Formula, Symmetry, Method, Remark, "Near-Fermi-level density of states (DOS, window half-width ≈ 0.4 eV) [states/eV per atom]", Spin polarisation near the Fermi level [%], Maximum spin magnetic moment on a single atom [μB]
Mn12Al23Tl, Amm2, HSE03, not the ground state, 0.426, -23.87, 3.599